Electron transport in Na₂Sn(C₂O₄)₂ (No. 15) was studied in HSE06 with spin–orbit coupling, where its 900 K Seebeck coefficient when doped to 1e+18 carriers per cubic centimeter equals -782 μV K⁻¹, its 900 K Seebeck coefficient when doped to 1e+19 carriers per cubic centimeter equals -584 μV K⁻¹, its 900 K Seebeck coefficient when doped to 1e+20 carriers per cubic centimeter equals -385 μV K⁻¹ and its 900 K Seebeck coefficient when doped to 1e+21 carriers per cubic centimeter equals -188 μV K⁻¹.
Within r2SCAN with spin–orbit coupling, holes in CsSmS₂ (cesium samarium sulfide) (No. 166) is found to have a 900 K Seebeck coefficient when doped to 1e+18 carriers per cubic centimeter of 770 μV K⁻¹, a 900 K Seebeck coefficient when doped to 1e+19 carriers per cubic centimeter of 572 μV K⁻¹, a 900 K Seebeck coefficient when doped to 1e+20 carriers per cubic centimeter of 377 μV K⁻¹ and a 900 K Seebeck coefficient when doped to 1e+21 carriers per cubic centimeter of 205 μV K⁻¹.
Holes in barium hydride iodide (BaHI) (No. 129) was studied in HSE06 with spin–orbit coupling, where its 900 K Seebeck coefficient when doped to 1e+18 carriers per cubic centimeter equals 625 μV K⁻¹, its 900 K Seebeck coefficient when doped to 1e+19 carriers per cubic centimeter equals 428 μV K⁻¹, its 900 K Seebeck coefficient when doped to 1e+20 carriers per cubic centimeter equals 244 μV K⁻¹ and its 900 K Seebeck coefficient when doped to 1e+21 carriers per cubic centimeter equals 117 μV K⁻¹.
Electron transport in barium ditelluride (BaTe₂) (No. 62) was studied in HSE06 with spin–orbit coupling, where its 900 K Seebeck coefficient when doped to 1e+18 carriers per cubic centimeter equals -239 μV K⁻¹, its 900 K Seebeck coefficient when doped to 1e+19 carriers per cubic centimeter equals -409 μV K⁻¹, its 900 K Seebeck coefficient when doped to 1e+20 carriers per cubic centimeter equals -244 μV K⁻¹ and its 900 K Seebeck coefficient when doped to 1e+21 carriers per cubic centimeter equals -74 μV K⁻¹.